## Ruddlesden-Popper Sr2TiO4 (space group I4/mmm), (001) surface, 12.5 Å film
WC results
ionization potential: 3.6 eV

## ζ′-Ag$_2$Ga(10$\bar{1}$0), 20.3 Å film
PBE results
density of states within about 0.2 eV of the Fermi level: 0.345 states/eV per atom

## ordered Sn$_{0.5}$Ge$_{0.5}$(10$\bar{1}$0) (space group No. 186), 7.5 Å film, hydrogen-capped
PBEsol results
electron affinity: 3.7 eV

## InSb$_3$SeTe$_5$ (space group No. 6), freestanding sheet, 2 layers
optB88-vdW results
remark: doubtful
ionization potential: 5.0 eV

## AlB2-type ScB2 (space group P6/mmm), (11-20) surface, 10.9 Å film
BLYP results
calculated band gap: 0.0 eV
experimental value: bulk ScB2 (P6/mmm): band gap = 0 eV (a metal, no gap)

## rutile HfO$_2$(100), 4.8 Å film
LDA results
remark: doubtful: it includes the strain energy of another functional's geometry
surface energy: 1.6 J/m2

## hcp Ni (space group P63/mmc), (11-20) surface, 5.0 Å film
PBE results
surface energy: 2.2 J/m2
experimental value: Ni (Fm-3m): mean surface energy = 1.94 J/m² (at melting point, in vacuum, zero creep)

## LiAg$_3$Mg$_2$C$_4$O$_{12}$ (space group No. 1)
SevenNet-l3i5 (machine-learned potential) results
volume: 11 Å³/atom